First-principles data

crystal; symmetry; system; theory; remark; result
beta-Ga2O3; C2/m; Zn on Ga's site next to a vacancy of O, charge 0, spin 1/2, on the O site with 3 Ga at a mean 1.91 Å and the Ga site with 6 O at a mean 2.00 Å, about C1 symmetry, nucleus: Ga with 5 O at 1.91 to 1.98 Å, 3.51 Å from the atom with the most spin; PBEsol on HSE06 geometries; this charge is never the stable one; "quadrupole coupling eQVzz/h of ⁶⁹Ga 30.0 MHz; net spin on the atom (in its Voronoi cell) 0.057 electrons"
gallium mononitride; -; Zn–Zn defect pair (ZnGa–ZnGa), charge -1, spin 1/2, about Cs symmetry, nucleus: Ga with 4 N at 1.93 to 1.96 Å, 4.91 Å from the atom with the most spin, mean of 2 alike; HSE; -; "quadrupole coupling eQVzz/h of ⁶⁹Ga -5.48 MHz; field-gradient asymmetry η 0.38; net spin on the atom (in its Voronoi cell) 0.003 electrons; net p spin on the atom (in its PAW sphere) 0.002 electrons; net d spin on the atom (in its PAW sphere) 0.003 electrons"